* thermal ALD of RhSi on Si-terminated MnP-type RhSi(011) (axes b < a < c) from Rh(acac)(CO)2, then SiH2I2, doses: 10 Pa for 2 s then 100 Pa for 10 s, with 5 s purges, acac: acetylacetonate: a mean-field microkinetic model on rev-vdW-DF2 (worse than guessing on published processes) (remark: this model missed its lab check; growth from the precursor alone may be false; the precursor already loosens a ligand as it lands; the model has no sink for the precursor's carbon, so any that stays limits growth; some by-products' volatility is assumed; no growth of RhSi, with solid C favoured; that may be false, as this functional puts deposition too far uphill) net Rh growth per cycle (100 °C) 0.00 atoms/nm², net Si growth per cycle (100 °C) 0.00 atoms/nm²
* a Si vacancy near the interface of HfO2/SiO2 on Si0.75Ge0.25(001) strained to Si, 1.6 Å into the Si0.75Ge0.25 from interface 4, the lower (001) face of Si0.75Ge0.25 against SiO2, at a site bonded to 4 Si: HISS (remark: one site in one model; one charge is only metastable; includes a wider rearrangement of the stack; the same calculation in HSE06 missed its lab check) transition level above valence band of Si0.75Ge0.25 (-1/-2) 1.26 eV
* HfSiO4 [I41/amd], Al on Si's site next to F on O's site, charge -1, spin 1/2, about Cs symmetry, nucleus: Si with 4 O at 1.60 to 1.63 Å, 3.64 Å from the atom with the most spin, mean of 2 alike: PBEsol on HSE06 geometries (remark: this charge is never the stable one) net spin on the atom (in its Voronoi cell) 0.009 electrons
* a-SiO₂/a-InGaZnO₄ stack (model 2), Si atom (bonded to 4 O at 1.58 to 1.78 Å; 2.8 Å from the defect's centre; 5.4 Å into the amorphous SiO2 from the interface) at an O vacancy (charge +2; 5.7 Å into the amorphous SiO2 from the interface) in a stack: HSE06 ΔSCF (remark: atoms' shifts narrowly missed their lab check; one small model of the interface; atoms move off their sites; the frozen core made Si's shifts 12% too large in test molecules) core-level Si 2p binding-energy shift (relative to the same atom without the defect) 2.26 eV
* 2H-phase MoSe₂ (P63/mmc) with 4.17% Os-for-Mo substitution (dopant concentration 6.7×10²⁰ cm⁻³), bulk van der Waals crystal, ordered neutral dopants, lattice fixed at undoped-host r2SCAN+rVV10 values, mm2 (C2v) site, without spin-orbit coupling: LAK on r2SCAN+rVV10 geometries (remark: not checked against measurements; another form is close in energy, and other methods may prefer it) shift of the valence band edge on doping (aligned at the host's cores) -0.064 eV, spectral weight kept by the valence band edge 90 %, share of the valence band edge on Os 4.7 %, shift of the conduction band edge on doping (aligned at the host's cores) -0.054 eV, spectral weight kept by the conduction band edge 79 %, share of the conduction band edge on Os 7.9 %
* amorphous Ga-Zn oxide (Ga:Zn = 2:1), Ga atom (neighbours O at 1.82, 1.84 and 1.91 Å; H at 1.60 Å; nearest metal Ga at 2.68 Å; 1.6 Å from the defect) at an O vacancy with two H 3.4 and 5.8 Å away (charge +2; as one H on metal and a hydroxyl; the missing O was bonded to 2 Ga and 1 Zn; the metals nearest to the vacant site are Ga at 1.7 Å, Ga at 2.0 Å, Zn at 2.2 Å, Ga at 3.3 Å and Zn at 3.4 Å): LAK on r2SCAN geometries (remark: such values missed their lab check; a learned potential made the glass; includes a lasting rearrangement of the glass) quadrupole coupling C_Q of ⁷¹Ga 20.9 MHz, field-gradient asymmetry η 0.57
* (101)-oriented alpha-cristobalite SiO₂ with a silanol number of 4.9 OH/nm2 (all single silanols), reaction O-Ta(NMe2)4* + OH → O-Ta(NMe2)3(NMeCH2)* + H2O (hydrogen abstraction by a radical; following O-H* + Ta(NMe2)5 → O-Ta(NMe2)4* + HNMe2; the grafted Ta is bonded to one O of the surface), periodic cell with a 1.63 nm² cross section: HSE06-D3(BJ)//r2SCAN+rVV10 calculated gap of the thin slab with its surface states (before the step) 4.71 eV, highest occupied level of the slab (before the step, relative to vacuum) -5.67 eV, lowest unoccupied level of the slab (before the step, relative to vacuum) -0.96 eV, calculated gap of the thin slab with its surface states (after the step, with any gaseous product gone) 2.07 eV, highest occupied level of the slab (after the step, with any gaseous product gone, relative to vacuum) -3.67 eV, lowest unoccupied level of the slab (after the step, with any gaseous product gone, relative to vacuum) -1.59 eV
* Si₃H₈* → SiH₃SiH₂SiH₂* + H* on Si-terminated IrSi(011) (b < a < c) with 8.9 Cl nm⁻² preadsorbed, simulation cell of 1.57 nm² in the surface plane: harmonic transition-state theory on RPBE//rev-vdW-DF2 (remark: the saddle has no imaginary mode on a rigid slab; DFT didn't follow the whole path) log10 of the backward rate constant in s⁻¹ (300 °C, per site at unit coverages) 1.5
* InGaZnO₄ in a low-density amorphous state at 5.53 g/cm³, Zn atom (neighbours O at 1.87, 1.94, 2.09 and 2.10 Å; nearest metal Zn at 2.85 Å; 2.52 Å from the defect) at interstitial H (charge +1; as a hydroxyl; nearest metals Ga at 2.3 Å, Zn at 2.4 Å, Zn at 2.5 Å, Zn at 2.5 Å and Ga at 2.9 Å): HSE06 ΔSCF on r2SCAN geometries (remark: not checked against measurements; a learned potential made the glass; without the cell's charged background, about 0.2 eV higher per unit of positive charge) core-level Zn 2p binding-energy shift (relative to its element's mean in the defect-free film) 0.44 eV
* monoclinic hafnia, Lu on the Hf site complexed with Sn on the Hf site (LuHf–SnHf), lowest-energy structure taken separately for each charge: DFT (r2SCAN) (remark: not checked against measurements) relaxation volume (charge -1, Fermi level at the valence band top) 6.5 Å³, relaxation volume (charge -1, Fermi level at the conduction band bottom) 5.6 Å³, slope of the formation energy with tensile biaxial strain in the (001) plane (charge -1, Fermi level at the valence band top) -88 meV/%, slope of the formation energy with tensile strain under uniaxial stress along [100] (charge -1, Fermi level at the valence band top) -73 meV/%
* Si₄₄O₆₆ model of amorphous SiOₓ with x = 1.5, reaction Si-Si + H2 → Si-H + H-Si of one molecule with one Si-Si bond, chosen typical bond 2.34 Å, attacked Si 2×O + 2×Si, leaving Si 4×Si at 96°, 97°, 104° to the bond: PBE0-D3(BJ) on r2SCAN+rVV10 geometries (remark: the same calculation in r2SCAN+rVV10 missed its lab check on reaction energies; the glass is a bond-switching model) reaction energy (from the free gas and the empty glass, negative if favourable) 0.45 eV
* AlH₂Br* → AlHBr* + H* step on Al-terminated D0₂₃-ZrAl₃(110): rev-vdW-DF2 (remark: this method missed its lab check) activation barrier from the adsorbed reactant 0.35 eV, energy of the transition state relative to the gas-phase reactant -1.85 eV
* excess argon atom in a-MoN, mean across supercells, quantum tunneling not included: r2SCAN + harmonic transition-state theory (remark: not checked against measurements; the glass itself settled at a site, which makes this unsure; a saddle's energy may be too low, if the glass itself settled; a most stable site has a host atom moved to another place, and a lower one may have been missed; leaves out a cell with no converged saddle; for H in metallic glasses such barriers are mostly above the measured ones; a learned potential made the glass; may be off by several orders of magnitude) log10 of the diffusivity in m²/s (25 °C) -93.6, log10 of the diffusivity in m²/s (100 °C) -76.4, log10 of the diffusivity in m²/s (400 °C) -45.9
* bare TiN(100), surface N atom (bonded to 5 Ti, and to Mg of the adsorbate; 0.1 Å above the adsorbate-free surface's top heavy atom) beside intact adsorbed MgCp2, coverage 0.86 per nm²: RPBE ΔSCF on r2SCAN+rVV10 geometries (remark: its lab check passed, but had no case like this; partly dissociated, with a bond stretched by over 18%) core-level N 1s binding energy (from the Fermi level, calibrated to one measured line) 397.12 eV, core-level N 1s binding-energy shift (relative to the substrate's own line) -0.10 eV
* thermal ALD of Ir on Ir(111) from Ir(hfac)(CO)2, then O3, then H2, doses: 10 Pa for 2 s then 100 Pa for 10 s then 100 Pa for 10 s, with 5 s purges, hfac: hexafluoroacetylacetonate: a mean-field microkinetic model on rev-vdW-DF2 (worse than guessing on published processes) (remark: this model missed its lab check; the model has no sink for the precursor's carbon, so any that stays limits growth; no sign that the precursor is stable; the precursor may go on decomposing, so the real window may end far lower; the film may be impure; near this end, the outcome rests on a by-product's vapour pressure, which is very unsure) highest temperature of the ALD window (scanned from 50 to 400 °C) 400 °C
* amorphous indium-gallium oxide (2:1 In:Ga), Ga atom (bonded to 4 O at 1.79 to 1.95 Å), quenched structure 7, no defects: HSE06 on r2SCAN geometries (remark: such values missed their lab check; a learned potential made the glass) quadrupole coupling C_Q of ⁷¹Ga 25.5 MHz